Simulation summary

Compound, System, Theory, Remark, Result
fluorine interstitial near the heterointerface of an amorphous Al₂O₃ film on amorphous InGaZn₄O₇, "depth of 5.3 Å in amorphous Al₂O₃ from interface 1, 2 Al neighbor(s) in charge state +1, 1 Al neighbor(s) in charge state -1", TASK, one site in one model; one charge is only metastable; the glass itself may hold the carrier; includes a wider rearrangement of the stack; its depth differs with its charge; the same calculation in HSE06 missed its lab check, thermodynamic charge-state transition energy (0/-1) measured from the valence band top of amorphous InGaZn₄O₇ -0.22 eV
oxygen interstitial near the heterointerface of an amorphous HfO₂ film on amorphous InGaZn₄O₇, "distance to interface 1 = 0.5 Å, in a-InGaZn₄O₇, CN(O) = 2 at q = +2, CN(Hf) = 2 and CN(Zn) = 1 at q = -2", HISS, one site in one model; a metastable level in HSE06; its depth differs with its charge; the same calculation in HSE06 missed its lab check, thermodynamic charge-state transition energy (+2/+1) measured from the valence band top of amorphous InGaZn₄O₇ 2.07 eV